DFT results

compound & space group & system & method & N(E) within ~0.4 eV of EF [states/eV per atom] \\
\hline
AgHf2S4 & Fd-3m & Au dopant on an Ag site (AuAg), doped with 25% gold & DFT (LDA) & 0.375 \\
Au2Ca3Sr4 & C2/m & neutral Sr-site vacancy (VSr) (15-fold site), simulation box of 27 atoms & HISS & 0.716 \\